Computed values

Q: What does vdW-DF-cx give for the (10$\bar{1}$1) surface of Ag$_2$Cu$_5$ (R$\bar{3}$m, no. 166) (film thickness 11.5 Å) (remark: doubtful: it includes the strain energy of another functional's geometry)?
A: The surface energy per unit area is 1.58 J m⁻².

Q: What does HSE06 give for the neutral point defect V$_\text{Zn}$ in ordered BaMg$_{0.75}$Zn$_{0.25}$ (P4/mmm, no. 123) (pure-element reservoirs, 32-atom supercell) (remark: doubtful: it includes the strain energy of another functional's geometry)?
A: The formation energy E$_f$ is 0.52 eV.

Task: estimate the PBEsol result for Y$_2$AgZn$_4$Al$_3$ (C222, no. 21) (remark: doubtful).
Answer: D(E) averaged from about 0.4 eV below to about 0.4 eV above E$_F$ 0.390 states/eV per atom

Q: What does HSE06 give for a 2D sheet of Pd$_2$Se$_3$?
A: The electron affinity is 4.16 eV.

Task: estimate the PBEsol result for Sr$_3$Mg$_2$Au$_4$Ga$_2$ (P$\bar{3}$m1, no. 164).
Answer: D(E) averaged from about 0.4 eV below to about 0.4 eV above E$_F$ 0.521 states/eV per atom

Task: estimate the PET-OMat-S (machine-learned potential) result for the neutral point defect V$_\text{Sc}$ in Sc$_2$IrCu (P4/mmm, no. 123) (pure-element reservoirs, 32-atom supercell).
Answer: formation energy E$_f$ 2.82 eV

Q: What does SevenNet-0 (machine-learned potential) give for Cu2MnSiS4 (I-42m)?
A: The shear modulus (VRH average) is 21.01 GPa, the Hill-averaged Young's modulus is 57.70 GPa, the elastic constant C$_{11}$ is 91.28 GPa, the elastic constant C$_{12}$ is 68.11 GPa, the elastic constant C$_{13}$ is 66.31 GPa and the elastic constant C$_{33}$ is 97.01 GPa.

Q: What does HSE06 give for P substituting for Se in ZnIn2Se4 (P-42m) (1 in 16)?
A: The calculated largest energy gap near the Fermi level is 1.440 eV, the calculated electronic gap between occupied and empty levels is 1.440 eV, the net magnetic moment of the simulation cell (spin only) is 1 μ_B and the largest local spin magnetic moment μ$_{spin}$ is 0.367 μ_B.
Measurements on undoped ZnIn2Se4 (thiogallate, I-4) find a band gap of 1.74 eV (300 K, indirect, optical).